Simulation summary

In6MoO12 in R-3, temperature: 900, bands: hse06, carriers: electrons, doping: 19; perturbation theory (r2SCAN); optical dielectric constant (AMSET input) 5.2
tetragonal Cu₂HgZn₂Si₂Te₈ in P4̄, no. 81, temperature: 300; r²SCAN; highest principal lattice thermal conductivity (LTC) at 300 K from an r2SCAN phonon BTE calculation 2.86 W/mK; κ_L (avg., isotopically pure, 300 K, r2SCAN-BTE) 2.38 W/mK; four-phonon scattering rate of heat-carrying phonons normalized to their total rate at 300 K (Boltzmann equation, r2SCAN functional) 14.9 %; Λ_50 at 300 K (phonon BTE, r2SCAN) 63.4 nm; lattice contribution to the thermal conductivity along a at 300 K (Boltzmann transport, r2SCAN functional) 2.86 W/mK; lattice contribution to the thermal conductivity along b at 300 K (Boltzmann transport, r2SCAN meta-GGA) 2.86 W/mK
rhombohedral Mg₂Pt₃O₈ in R3̄m, no. 166; r²SCAN; net spin moment 0.00 Bohr magnetons per atom
tetragonal Na₂HgSiO₄ in I4̄, no. 82; HSE06 with spin-orbit coupling where it matters; m_e* 0.48 m_e